Computed values

| Crystal | Symmetry | Method | Heat of formation [eV/atom] |
|---|---|---|---|
| monoclinic CuLaS$_{2}$ | P2$_{1}$/c, no. 14 | r2SCAN+rVV10 | -1.71 |